Calculated properties

[TASK] interstitial H near the interface of SiO2 with the polar 4H-SiC faces, (0001) and (000-1), 1.5 Å into the amorphous SiO2 from interface 2, the C face, (000-1), of 4H-SiC against SiO2, bonded to 2 O at charge +1, bonded to 1 O at charge -1 (remark: one site in one model; shallow levels aren't counted; includes a wider rearrangement of the stack; the H stays a proton, with its electrons on the stack's own atoms; its depth differs with its charge): stable charge with the Fermi level at the VBM of 4H-SiC = 1 e, stable charge with the Fermi level at the CBM of 4H-SiC = -1 e